First-principles data

DFT (PBEsol) gives SiGe on Si at +1% strain, with Al–P pairs a strain magnitude in the barrier of 1.19 %.